First-principles data

Calculations on VCu2 [Immm] with OFR2 yield a computed band gap of 0.00 eV.

Calculations on P4SO6 [P2_1/c] (at p = 3 GPa) with RS-DDH yield a computed band gap of 4.71 eV.

Calculations on chalcopyrite AgInSe2 [I-42d] (+1% biaxial strain in the (110) plane, other dimensions held) with r2SCAN yield a computed band gap of 0.36 eV. In experiments on unstrained AgInSe2 (chalcopyrite, I-42d), the band gap is 1.2 eV (298 K).

With r2SCAN, we obtain for Sr3NiN2O [P4/mmm] (+0.75% equibiaxial strain in (001)) a computed band gap of 0.99 eV.